Simulation summary

We ran rev-vdW-DF2//r2SCAN+rVV10 on the reaction Hf(NMe2)3* → Hf(NMe2)2* + NMe2* (further dissociation; following Hf(NMe2)4 → Hf(NMe2)3* + NMe2*; the grafted Hf is bonded to three O of the surface) on bare TiO2(101) (anatase) (1.16 nm² cell) (remark: not checked against measurements) and found that its reaction energy ΔE is 1.27 eV.